Calculated properties

Q: What does r2SCAN give for FeNi2Au (space group Pmmm)?
A: The optical dielectric constant (real part, 633 nm) is -12 and the imaginary part of the dielectric constant at a wavelength of 633 nm is 25.

Task: estimate the r2SCAN result for NiAuZn6 (space group P4/mmm).
Answer: optical dielectric constant (real part, 633 nm) -13 and imaginary part of the dielectric constant at a wavelength of 633 nm 21

Task: estimate the r2SCAN result for NiP3 (space group Im-3).
Answer: optical dielectric constant (real part, 633 nm) 17 and imaginary part of the dielectric constant at a wavelength of 633 nm 14

Q: What does r2SCAN give for tetragonal ordered RuGa₀.₅Al₀.₅ (space group P4/mmm)?
A: The optical dielectric constant (real part, 633 nm) is -2.4 and the imaginary part of the dielectric constant at a wavelength of 633 nm is 3.5.

Task: estimate the r2SCAN result for hexagonal Zr₃Ni₂PdAl₃ (space group P6̄2m).
Answer: optical dielectric constant (real part, 633 nm) 2.0 and imaginary part of the dielectric constant at a wavelength of 633 nm 31

Task: estimate the r2SCAN result for tetragonal ScPt₇Si₂ (space group I4/mmm).
Answer: optical dielectric constant (real part, 633 nm) 4.5 and imaginary part of the dielectric constant at a wavelength of 633 nm 28

Q: What does r2SCAN give for tetragonal La₂Au₄ZnGe₃ (space group P4̄m2)?
A: The optical dielectric constant (real part, 633 nm) is 1.2 and the imaginary part of the dielectric constant at a wavelength of 633 nm is 20.

Task: estimate the r2SCAN result for tetragonal LaMnRuSi₂ (space group I4̄m2).
Answer: optical dielectric constant (real part, 633 nm) 1.7 and imaginary part of the dielectric constant at a wavelength of 633 nm 20

Q: What does r2SCAN give for orthorhombic LaZn₃Al (space group Cmme)?
A: The optical dielectric constant (real part, 633 nm) is 0.07 and the imaginary part of the dielectric constant at a wavelength of 633 nm is 21.

Q: What does r2SCAN give for UB4 (space group P4/mbm)?
A: The optical dielectric constant (real part, 633 nm) is 1.3 and the imaginary part of the dielectric constant at a wavelength of 633 nm is 18.

Task: estimate the r2SCAN result for orthorhombic NiCu₃ (space group Cmmm).
Answer: optical dielectric constant (real part, 633 nm) -13 and imaginary part of the dielectric constant at a wavelength of 633 nm 18

Q: What does r2SCAN give for monoclinic Zr₂AlSn (space group P2₁/m)?
A: The optical dielectric constant (real part, 633 nm) is 4.6 and the imaginary part of the dielectric constant at a wavelength of 633 nm is 18.